Hf4 Pd3 Rh1 in Pm
functional: r²SCAN
elastic constant (C44): 67.0 GPa
elastic constant (C55): 25.1 GPa
elastic constant (C66): 56.9 GPa
elastic constant (C15): 0.2 GPa
elastic constant (C25): 3.1 GPa
elastic constant (C35): 0.4 GPa

Ag1 Bi1 Sn2 in Cmcm
functional: r2SCAN+rVV10
elastic constant (C11): 82.7 GPa
elastic constant (C12): 48.5 GPa
elastic constant (C13): 46.3 GPa
elastic constant (C22): 90.6 GPa
elastic constant (C23): 54.9 GPa
elastic constant (C33): 80.3 GPa

Cr1 Mn2 Se4 in P-1
functional: r²SCAN
elastic constant (C45): -5.4 GPa
elastic constant (C46): 6.4 GPa
elastic constant (C56): 2.5 GPa

B1 Mn2 Pt6 in Fm-3m
functional: r²SCAN
elastic constant (C11): 293 GPa
elastic constant (C12): 180 GPa
elastic constant (C44): 58.6 GPa